Computed values

According to r2SCAN+rVV10, the reaction Ru(EtCp)2 → Ru(EtCp)* + EtCp* (Ru(EtCp)2 = bis(ethylcyclopentadienyl)ruthenium) on bare amorphous HfO2 surface (supercell area of 1.19 nm²) (remark: not checked against measurements; one patch of a glass that a learned potential made) has a reaction energy (from the separated reactants to the adsorbed products, with the surface annealed) of -0.91 eV.
According to rev-vdW-DF2//r2SCAN+rVV10, the reaction HfCl4 → HfCl3* + Cl* at a full inhibitor layer of butanoic acid (bound by nPrCOOH → C4H7O2* + ½ H2; 6.1 per nm²), less one molecule per cell, on bare Cu(111) (1.48 nm² cell) (remark: not checked against measurements; the inhibitors move aside, over an unknown barrier; the top may be a constrained point on the way into the layer) has a transition-state energy (relative to the separated reactants) of 0.62 eV and a shift of the transition-state energy by the inhibitor (inhibited less uninhibited surface, each at its best site) of 1.26 eV.